compound; space group; system; functional; remark; result; experimental value
Ga5P2As3; R3m; -; RPBE; -; V/N 23.8 A^3/atom; -
PbZnS2; Cm, No. 8; under biaxial strain of -1.5% in the (010) plane; PBE0@PBE; -; theoretical band gap 2.18 eV; -
TiVO4; P21/m, No. 11; ε_[010] = -1%, uniaxial; GGA-PBEsol; -; "lattice parameter a 5.787 Å; unit-cell edge length b 3.633 Å; unit-cell parameter c 9.029 Å; theoretical density 2.849 g cm⁻³; average nearest-neighbor distance 1.784 Å; d_min(O–first shell) 1.694 Å"; -
CaSnZr2O6; Pmm2, No. 25; -; MACE-MPA-0 (machine-learned potential); doubtful: it relaxed to a cell whose proportions differ from the given one's by over 8%; E_f -2.94 eV per atom; -
TiO2; P42/mnm, No. 136; fixed SnO2 cell; PET-OMat-S (machine-learned potential); -; "stiffness matrix element C44 75.36 GPa; Voigt-Reuss-Hill Poisson ratio ν_VRH 0.160; longitudinal wave velocity of the polycrystalline aggregate 6.958 km/s; shear sound speed (polycrystalline) 4.426 km/s; Debye temperature from elastic wave velocities 622.1 K"; "unstrained TiO2 (P42/mnm): Poisson's ratio = 0.28 (296 K, purity 99.6%, sample density 4.01 g/cm3); unstrained TiO2 (rutile, P42/mnm): C44 = 125 GPa (single crystal, 293 K), longitudinal speed of sound = 9.21 km/s (isotropic polycrystalline average), transverse speed of sound = 5.4 km/s (single crystal), Debye temperature = 760 K"
ordered Sc0.8Al0.2N; R-3m, No. 166; -; PET-MAD-S 1.6 (machine-learned potential); -; "shear modulus (VRH average) 163.8 GPa; Hill-averaged Young's modulus 390.1 GPa; stiffness matrix element C11 435.5 GPa; stiffness matrix element C12 110.3 GPa; stiffness matrix element C13 84.43 GPa; stiffness matrix element C33 461.6 GPa"; -
HfSi5N8; I-4, No. 82; -; PET-OMat-S+D3(BJ) (machine-learned potential); -; E_f -1.17 eV per atom; -
WRu2Al; Fm-3m, No. 225; -; MACE-MPA-0 (machine-learned potential); -; V/N 14.2 A^3/atom; -
ordered Sc0.6In0.2Al0.2N; C2/c, No. 15; -; GGA-PBE; -; V/N 11.2 A^3/atom; -
NiBr2; R-3m, No. 166; -; LDA+U; -; maximum local spin moment 1.552 Bohr magnetons; ordered moment = 2 μB (CdCl2 type, for Ni)
ordered Sn0.125Si0.875; R3, No. 146; -; GFN1-xTB (tight binding); -; V/N 20.5 A^3/atom; -
SnSi5C6; P3m1; +1.5% biaxial strain in the (0001) plane; GFN1-xTB (tight binding); -; me* 0.81 mₑ; -